| crystal | system | functional | remark | Cl–Al bond length to the surface [angstrom] | height above the topmost non-hydrogen atom of the adsorbate-free surface [angstrom] |
|---|---|---|---|---|---|
| bare Al(111) slab | Cl atom (bonded to Al of the surface) of the adsorbed product of the step SiCl4 → SiCl3* + Cl*, coverage 0.91 per nm² | r2SCAN+rVV10 | the product may have lower forms | 2.18 | 2.5 |